Q: What does r²SCAN give for U3Fe2Si7 (Cmmm)?
A: The electrons per atom (filled shells, U 6d) is 3.1, the band centre from the Fermi level (filled shells, U 6d) is -3.64 eV, the electrons per atom (filled shells, U 5f) is 2.9, the band centre from the Fermi level (filled shells, U 5f) is -0.85 eV, the electrons per atom (filled shells, Fe 3d) is 7.1 and the band centre from the Fermi level (filled shells, Fe 3d) is -2.01 eV.

Q: What does r²SCAN give for Pd5Al (P-62m)?
A: The electrons per atom (filled shells, Pd 4d) is 9.3, the band centre from the Fermi level (filled shells, Pd 4d) is -2.64 eV, the electrons per atom (filled shells, Al 3p) is 1.9 and the band centre from the Fermi level (filled shells, Al 3p) is -3.78 eV.